Computed values

•N≡Ga3 center near the interface of Al2O3 on GaN(0001), 1.0 Å into the GaN from interface 2, the N face, (000-1), of GaN against Al2O3, total charge +1, reaction: among the atoms of N-H + H on an anion, a step that breaks N-H, O-H, Al-O, Al-O and Al-O and forms N-H, O-Al and O-H by r²SCAN (remark: one path at one site in one model; a more direct path may be much lower; more than one step, with one saddle converged; the reactants have a lower arrangement; not checked against measurements) → activation barrier in the forward direction 0.79 eV
normal O site near the interface of an amorphous HfO2 film on amorphous InGa3Zn2O8, 2.6 Å into the amorphous InGa3Zn2O8 from interface 2, total charge +1, reaction: O-H → H on another O, sought towards the channel's middle by r²SCAN (remark: one path at one site in one model; not checked against measurements) → activation barrier in the forward direction 0.52 eV, ETS − EFS 0.08 eV, reaction energy (negative = exothermic) 0.44 eV
O-vacancy defect near the interface of an amorphous HfO2 film on amorphous In2O3, 6.5 Å into the amorphous In2O3 from interface 2, total charge 0, reaction: the O vacancy + H2 → 2 H on its cations by r2SCAN+rVV10 (remark: one path at one site in one model; not checked against measurements) → activation barrier in the forward direction 0.46 eV, ETS − EFS 0.75 eV, reaction energy (negative = exothermic) -0.29 eV
Si dangling-bond defect of the Si_2O≡Si type near the interface of SiO2 on Si(001), 1.2 Å into the Si from interface 1, total charge 0, reaction: Si• + H2O → Si-OH + H by r²SCAN (remark: one path at one site in one model; the released atom ends up bonded, not free; an end point may not be fully relaxed; more than one step, with one saddle converged; the path dips below its start; not checked against measurements) → activation barrier in the forward direction 0.55 eV
normal O site near the interface of an amorphous SiO2 film on amorphous InGaZnO4, 6.3 Å into the amorphous InGaZnO4 from interface 2, total charge +1, reaction: O-H → H on another O, sought towards the channel's middle by r²SCAN (remark: one path at one site in one model; not checked against measurements) → activation barrier in the forward direction 0.12 eV
regular Al-O bond near the interface between a-Al2O3 and the bixbyite-structure In2O3(001) beneath it, 2.0 Å into the amorphous Al2O3 from interface 2, total charge 0, reaction: Al-O + H2 → Al-H + H-O by RPBE (remark: one path at one site in one model; may include a change elsewhere in the stack; an end point may not be fully relaxed; the path dips below its start; not checked against measurements) → activation barrier in the forward direction 0.23 eV, reaction energy (negative = exothermic) -0.25 eV
Si dangling bond (backed by three O) near the interface of nitrided SiO2 on Si0.75Ge0.25(110) strained to Si, 6.1 Å into the amorphous SiO2 from interface 1, total charge 0, reaction: Si• + H2 → Si-H + H by RPBE (remark: one path at one site in one model; the same calculation in HSE06 missed its lab check) → activation barrier in the forward direction 0.55 eV, ETS − EFS 0.02 eV, reaction energy (negative = exothermic) 0.53 eV
a Ga dangling bond (backed by two As and one O) near the interface of Al2O3 on cation-terminated In0.5Ga0.5As(001), 0.5 Å into the In0.5Ga0.5As from interface 1, the upper cation-terminated (001) face of In0.5Ga0.5As against Al2O3, total charge 0, reaction: Ga-H → bare Ga + H in a nearby bond by HSE06 (remark: one path at one site in one model; the bonds that change differ from those named; not checked against measurements) → activation barrier in the forward direction 1.77 eV
normal O site near the interface of an amorphous Al2O3 film on amorphous InGaZn4O7, 0.7 Å into the amorphous Al2O3 from interface 1, total charge +1, reaction: O-H → H on another O, sought towards the channel's middle by HSE06 (remark: one path at one site in one model; not checked against measurements) → activation barrier in the forward direction 0.04 eV, ETS − EFS 0.35 eV, reaction energy (negative = exothermic) -0.31 eV
Ge dangling-bond defect of the Ge_2O≡Ge type near the interface of GeO2 on Ge(001), 0.9 Å into the Ge from interface 1, total charge 0, reaction: Ge• + H2O → Ge-OH + H by HSE06 (remark: one path at one site in one model; the released atom ends up bonded, not free; an end point may not be fully relaxed; more than one step, with one saddle converged; the path dips below its start; not checked against measurements) → activation barrier in the forward direction 1.66 eV
regular Hf-O bond near the interface of monoclinic HfO2(001) on amorphous SiO2, 0.3 Å into the monoclinic HfO2 from interface 1, total charge 0, reaction: Hf-O + NH3 → Hf-NH2 + H-O by HISS (remark: one path at one site in one model; not checked against measurements) → activation barrier in the forward direction 2.37 eV, ETS − EFS 0.88 eV, reaction energy (negative = exothermic) 1.49 eV
Si dangling-bond defect with one Si-O and two Si-Si back bonds near the interface between the HfO2/SiO2 gate dielectric and Si(001) (model 2), 0.5 Å into the Si from interface 1, the upper (001) face of Si against SiO2, total charge 0, reaction: Si• + H2 → Si-H + H by RPBE (remark: one path at one site in one model; the released atom ends up bonded, not free; the same calculation in HSE06 missed its lab check) → activation barrier in the forward direction 0.81 eV, ETS − EFS 1.53 eV, reaction energy (negative = exothermic) -0.72 eV
near-interface Si dangling bond with three C back-bonds at nitrided SiO2 on polar-face 4H-SiC, 0.7 Å into the 4H-SiC from interface 1, the Si face, (0001), of 4H-SiC against nitrided SiO2, total charge 0, reaction: Si• + HF → Si-F + H by HISS (remark: one path at one site in one model; the reactants have a lower arrangement; not checked against measurements) → activation barrier in the forward direction 1.12 eV
Ge dangling-bond defect of the Ge_2O≡Ge type near the interface of HfO2 on Ge(001), 0.4 Å into the Ge from interface 2, the lower (001) face of Ge against HfO2, total charge 0, reaction: Ge• + H2 → Ge-H + H by RPBE (remark: one path at one site in one model; the released atom ends up bonded, not free; the start is hardly a minimum; more than one step, with one saddle converged; not checked against measurements) → activation barrier in the forward direction 0.02 eV
O-vacancy defect near the interface of an amorphous HfO2 film on amorphous In3GaZn2O8, 1.2 Å into the amorphous In3GaZn2O8 from interface 1, total charge 0, reaction: the O vacancy + H2 → 2 H on its cations by HISS (remark: one path at one site in one model; not checked against measurements) → activation barrier in the forward direction 1.00 eV, ETS − EFS 1.66 eV, reaction energy (negative = exothermic) -0.67 eV
a Si dangling bond (backed by two N and one O) near the interface of Si4O5N2 on Si(001), 1.9 Å into the amorphous Si4O5N2 from interface 1, total charge 0, reaction: Si-H + HCl → Si-Cl + H2 by r²SCAN (remark: one path at one site in one model; not checked against measurements) → activation barrier in the forward direction 1.79 eV, ETS − EFS 2.08 eV, reaction energy (negative = exothermic) -0.29 eV